{"formula": "MgLaNi₂P₂", "sg": "P-3m1", "case": "-1.5% biaxial strain in the (11-20) plane, other dimensions held", "xc": "PBEsol", "remark": "without LO-TO splitting", "highest zone-center phonon frequency [cm-1]": 351}
{"formula": "InAu₂Sb", "sg": "Pm", "case": "+1.5% uniaxial strain along [010]", "xc": "HSE06", "remark": "doubtful: it relaxed to a cell whose proportions differ from the given one's by over 8%", "volume [Å³/atom]": 22.0}
{"formula": "Sc₃AlO₆", "sg": "P-3m1", "xc": "PBEsol", "formation energy [eV/atom]": -3.23}
{"formula": "ScZrCu₂Ga₂", "sg": "P-6m2", "case": "on the lattice of YZrCu2Ga2", "xc": "r²SCAN", "calculated band gap [eV]": 0.00}